| Formula | Space group | System | Method | Result |
|---|---|---|---|---|
| trigonal Ti₃Nb₃Al₂C₄ | P3m1 | - | LDA | formation enthalpy -0.76 eV/atom |
| orthorhombic CaMgSi | Pnma | neutral Mg-site vacancy (V_Mg), 24-atom supercell, elemental reference states | PBEsol | defect formation energy 1.95 eV |
| cubic Li₃As | Fm3̄m | (110) face, 15.2 Å thick film | vdW-DF | ionization energy 3.86 eV |
| GaAlS3 | C2/m | (001) surface, 13.5 Å film | AM05 | electron affinity χ 4.70 eV |
| hexagonal TaMoSe₄ | P6̄m2 | neutral Mo-site vacancy (V_Mo), supercell of 24 atoms | r²SCAN+rVV10 | electronic density of states near the Fermi level (within about 0.4 eV) 0.687 states/eV per atom |
| tetragonal NaYAgIn | P4mm | (110) face, 10.3 Å thick film | LDA | electron work function 2.93 eV |
| rhombohedral GaSc₂InO₆ | R3 | - | HSE06 | theoretical E_gap 4.91 eV |
| orthorhombic In₂Ga₂P₃As | Amm2 | - | LDA | V/N 22.8 Å^3/atom |